Li2NbOsO6 [R-3] / SevenNet-0 (machine-learned potential) / bulk modulus B: 126 GPa
SrCu2Sb2 [P4/nmm], neutral Cu vacancy (V_Cu) (5-fold site), 30-site supercell, all Δμ = 0 relative to the elemental phases / PET-MAD-S 1.6 (machine-learned potential) / energy of formation: -0.01 eV
Mg2Hg [Pnma], (100) surface, 12.2 Å film / MACE-MPA-0 (machine-learned potential) / surface energy γ: 0.60 J/m²
Mg2GeHfO6 [R3] / DFT-r2SCAN / a-axis length: 5.136 angstrom / length of lattice vector c: 13.81 angstrom
ZnSnSb2 (zinc tin antimonide) [I-42d], Te on the Sb site (Te_Sb), 1 in every 16 substituted / DFT-PBEsol (remark: doubtful) / energy of substitution: -0.17 eV
cubic perovskite potassium magnesium fluoride [Pm-3m], Al on the Mg site (Al_Mg), 1 in every 7 substituted / PBE+U+D3 / theoretical maximum gap around the Fermi energy: 6.553 eV / theoretical highest occupied to lowest unoccupied eigenvalue gap: 0.000 eV
ZrTi2N3 [P-3m1], (10-10) surface plane, 8.0 Å thin film / BLYP (remark: doubtful: it includes the strain energy of another functional's geometry) / surface energy γ: 2.25 J/m²
ordered W0.5Mo0.5Si2 [P21/m], As on the Si site (As_Si) (next to 2 Mo, 5 Si and 3 W), 1 in every 16 substituted / PET-OMAD-S (machine-learned potential) / energy of substitution: 1.02 eV
CdGa4As4Se [R3m], (11-20) surface plane, 8.2 Å thin film / DFT-PBE / ⟨d_NN⟩: 2.478 angstrom / separation of the film's two opposite outermost atomic planes: 6.976 angstrom / closest atom–atom distance: 2.411 angstrom
Hf2TiSi3C6 [Cm] / HSEsol (remark: doubtful: it includes the strain energy of another functional's geometry) / ΔE_mix vs. R3m HfSiC2 and R3m TiSiC2: -2.466 meV atom⁻¹
CaPdBr6 [R-3], Ag on the Pd site (Ag_Pd), 1 in every 4 substituted / DFT-HSE06 / theoretical maximum gap around the Fermi energy: 0.545 eV / theoretical highest occupied to lowest unoccupied eigenvalue gap: 0.260 eV / M_tot per cell: 1 μ_B / max. atomic spin moment m_s: 0.175 μ_B
BiSbTe2Se [R3m], sheet, 3 layers / PBE+D3(BJ) / ⟨d_NN⟩: 2.981 angstrom / distance between the outermost atomic planes: 27.01 angstrom / mean interlayer d-spacing: 9.844 angstrom
ordered GaSe0.5S0.5 [P3m1], sheet, layer count 1 / PBE+D3(BJ) / electron effective mass: 0.20 m_0
MgCu2TiO4 [C2/m], (010) surface plane, 6.1 Å thin film / DFT-PBE / IP: 4.78 eV
In2GeSiO7 [Cm], neutral O vacancy (V_O) (site 3 of 5), 33-site supercell, all Δμ = 0 relative to the elemental phases / BLYP+D3(BJ) (remark: doubtful: it includes the strain energy of another functional's geometry) / energy of formation: 3.45 eV
PbCdSTe [R3m], (11-20) surface, 6.4 Å film / RPBE / IP: 4.99 eV
TiIrSi2 [Pmn21], (100) surface plane, 5.9 Å thin film / DFT-r2SCAN (remark: doubtful: it includes the strain energy of another functional's geometry) / surface energy γ: 1.48 J/m²
Al4Hf3C6 [R-3m], neutral Hf vacancy (V_Hf) (site 2 of 2), 52 atoms per supercell / DFT-PBEsol / mean radial shift ⟨Δr⟩ of the defect's first neighbours (negative if inward): 0.090 angstrom / maximum host-atom displacement Δr_max: 0.090 angstrom
ScSb3Se2Te4 [Pm], sheet, 2 layers thick / DFT (LDA) (remark: doubtful) / CBM depth below vacuum: 5.24 eV
ordered Ge0.5Si2.5N4 [I-4], C on the N site (C_N) (next to 1 Ge and 2 Si), 1 in every 16 substituted / DFT (LDA) (remark: doubtful: it includes the strain energy of another functional's geometry) / energy of substitution: 3.75 eV
ordered W0.5Mo0.5S2 [Cm] / r2SCAN+D3(BJ) / m_h* (harmonic average over directions): 0.682 m_0
In2Al2N3P [Pmm2], Pb on the Al site (Pb_Al) (next to 2 N), 1 in every 8 substituted / DFT-r2SCAN / N(E) within ~0.4 eV of E_F: 0.153 states/eV per atom
SnSi4C3Ge2 [Cm] / PET-OMat-S (machine-learned potential) / VRH shear modulus G: 56.88 GPa / polycrystalline Young's modulus (Hill): 142.5 GPa / ν_H: 0.253
monoclinic hafnium oxide, (010) surface plane, 10.3 Å thin film / HSE06@PBE / IP: 4.82 eV